Simulation summary

Ag14InSn in P4/mmm
functional: HSE06
density of states within about 0.4 eV of the Fermi level: 0.249 states/eV per atom